1. SiCl3I adsorbed on Si-terminated IrSi(011) (axes b < a < c): rev-vdW-DF2 adsorption-induced change in zero-point energy 0.01 eV, net Bader charge of the adsorbate 0.04 e, work function shift on adsorption at 1 adsorbate per 1.57 nm² -0.23 eV, top harmonic vibrational frequency of the adsorbed species 572 cm-1
2. TiO2:Gd,F (rutile, 1 Gd_Ti + 1 F_O in 8 f.u.), most favorable arrangement found, P1 symmetry, no external stress: DFT-PBEsol (remark: not checked against measurements) lowest non-acoustic phonon frequency at the gamma point (24-atom cell, LO-TO splitting omitted) 68 cm-1, highest Γ-point optical phonon frequency (24-atom cell, without LO-TO splitting) 822 cm-1
3. a-In-Zn-O (cation ratio In:Zn = 5:1), O atom (bonded to 3 In and 1 Zn; 2.89 Å from the defect) at an O vacancy holding one H (charge -1; as H on metal; the missing O was bonded to 3 In; nearest metals In at 1.9 Å, In at 2.0 Å, In at 2.4 Å, In at 2.7 Å and Zn at 4.0 Å): LAK on r2SCAN geometries (remark: such values missed their lab check; a learned potential made the glass; the structure isn't a minimum in HSE06; it may ionize in a larger cell; metals trap two of the electrons, and in HSE06 such forms are almost never as stable as charge +1) ¹⁷O NMR quadrupolar coupling parameter C_Q 1.18 MHz
4. reaction NiH(tmeda)Cl* + H* → Ni(tmeda)Cl* + H2* on Ni(111), tmeda: tetramethylethylenediamine: r2SCAN+rVV10//rev-vdW-DF2 (remark: this method puts whole depositions too far uphill) surface reaction energy ΔE, each adsorbate in its own cell 0.85 eV
5. dried amorphous SiO2, with strained, exposed Si and 1.4 free OH per nm², reaction B2H6 → B2H5* + H* (in which further bonds part too, opening one of the surface's Si-O bonds), 1.45 nm² cell: r2SCAN+rVV10 (remark: not checked against measurements; one patch of a glass that a learned potential made; other bonds change too; the slab has a lower form) ΔE_rxn (separated reactants → adsorbed products) -1.64 eV
6. MgO (Fm-3m), interstitial Fe: hybrid DFT (HSE06) (remark: a lower state may be missing; this method missed its lab check on levels) zero-phonon energy for hole capture at a centre of charge +1 3.49 eV, relaxation energy for hole capture in charge state +1 1.54 eV, avg. phonon energy (h⁺ capture at q = +1) 61 meV, Huang–Rhys factor S (lower bound, hole capture, q = +1) 25.3, classical barrier height E_b for nonradiative h⁺ capture at q = +1 0.62 eV, PL peak position for radiative hole capture by the +1 charge state 1.96 eV
7. bare Ru(0001), reaction Hf(NMe2)4 → C8H23HfN4* + H* (by C-H scission; Hf(NMe2)4 = tetrakis(dimethylamido)hafnium) at a full inhibitor layer of C6H6 (bound by C6H6 → C6H6*; 2.5 per nm²), less one molecule per cell,, 1.57 nm² cell: r2SCAN+rVV10 (remark: an unconfirmed saddle; the inhibitors move aside, over an unknown barrier) reacting C–H bond distance at the saddle point 1.59 Å, reacting H–Ru bond distance at the saddle point 2.16 Å, reacting C–Ru bond distance at the saddle point 2.44 Å
8. gallium nitride (GaN), missing Ga atom, charge 0, spin 3/2, about C3v symmetry, nucleus: Ga with 4 N at 1.95 to 1.96 Å, 3.56 Å from the atom with the most spin, mean of 3 alike: DD-PBE0 on HSE06 geometries (remark: the isotropic part lacks core polarization) A_iso(⁶⁹Ga) -2.52 MHz, Ga-69 dipolar hyperfine constant A_dip (A∥ = A_iso + 2A_dip) 0.17 MHz
9. BHCl2 adsorbed on Mo(321): detailed balance with unit sticking on rev-vdW-DF2 (remark: this method missed its lab check on binding energies; some starts fell apart, so it may be short-lived) log10 k_des (s⁻¹) at 200 °C -9.1, log10 k_des (s⁻¹) at 300 °C -4.6, log10 k_des (s⁻¹) at 400 °C -1.4
10. Ruddlesden-Popper Ca3Zr2O7, stress-free, space group Cmc21, the ideal Ruddlesden-Popper cell's axes a ≤ b, single domain at 0 K and fixed strain: DFT-PBEsol (remark: not checked against measurements) effective dielectric constant along the b axis over a ±1 MV/cm field range 27.1, electric-field-induced polarisation at 1 MV/cm along the stiffer of +b and −b 2.29 μC/cm², ESD at 1 MV/cm along b (stiffer bias polarity) 1.14 J/cm³, ΔP_b from 0 to 1 MV/cm (E ∥ b, softer sense) 2.33 μC/cm², stored energy density ∫E dP from 0 to 1 MV/cm along b, on the softer side of the P–E curve 1.16 J/cm³
11. baddeleyite-type hafnium oxide, Be atom occupying a Hf lattice site, charge -2, C1 symmetry, local vibrational mode: the highest of 2: DFT (r2SCAN) mode kinetic energy fraction on the defect Be 0.69, modal KE fraction (O neighbour, 1.53 Å from defect Be) 0.18, modal KE fraction (O neighbour, 1.55 Å from defect Be) 0.08
12. dissociative electron capture by gaseous NbCl5(CO) to form the NbCl5⁻ anion and neutral CO: B2GP-PLYP-D3(BJ)//ωB97X-D3(BJ) (remark: not checked against measurements) thermodynamic threshold (T = 0 K) -2.69 eV